DFT results

| Crystal | Space group | Case | Functional | Valence band maximum below the vacuum level [eV] |
|---|---|---|---|---|
| monoclinic In5N2As2Sb(010) slab | Cm, #8 | 8.0 Å film | r²SCAN+rVV10 | 4.99 |